Crystal	Space group	Case	Method	Remark	E_form [eV]
La5Ru3Ga2	I213	neutral La vacancy (16-fold site), 40-atom cell, from the pure elements	optPBE-vdW	doubtful: it includes the strain energy of another functional's geometry	2.73
Nb5Mo4Al	P4/mmm	neutral Nb-on-Mo antisite (8-fold site), 40-atom cell, from the pure elements	GGA-PBEsol	-	0.21
TiV3	Fm-3m	neutral vanadium vacancy (next to 4 Ti and 4 V), 32-atom cell, V-rich	LDA	doubtful: it includes the strain energy of another functional's geometry	1.73
Ca4GaSb	P4/mmm	neutral Ca vacancy, 24-atom cell, from the pure elements	r²SCAN	-	1.81
InGa5N4As2	Cm	neutral antisite N on the As sublattice (next to 3 Ga and 1 In), 36-atom cell, from the pure elements	r2SCAN+D3(BJ)-ATM	-	-0.81
Mn10Ge3Si3	P-62m	neutral Mn vacancy (next to 3 Ge, 2 Mn and 3 Si), 32-atom cell, from the pure elements	HSE06	doubtful: it includes the strain energy of another functional's geometry	0.14
Sn3GeSi12	Cm	neutral Sn vacancy (next to 3 Si and 1 Sn), 32-atom cell, from the pure elements	r²SCAN	-	0.63
BaB6	Pm-3m	neutral Ba vacancy, 56-atom cell, Ba-rich	PET-OMat-S (machine-learned potential)	-	4.55